Computed values

crystal & system & theory & remark & harmonic wavenumber [cm-1] \\
\hline
alpha-cristobalite SiO2 (101) surface carrying 4.9 × 10¹⁴ single silanols/cm² & band of the Si-O stretch of O bonded to Mg and Si (the lower in wavenumber of 2 such; one mode per cell) at the reacting site before the step Mg-O-H* + HfCl4 → Mg-O-HfCl3* + HCl (earlier: MgCp2 binds at O-H and loses Cp as CpH, then H2O replaces the grafted group's Cp with OH, releasing CpH), A_cell = 1.6 nm² & PBEsol & such values missed their lab check in r2SCAN+rVV10; other bonds also changed, which the equation doesn't show & 1029 \\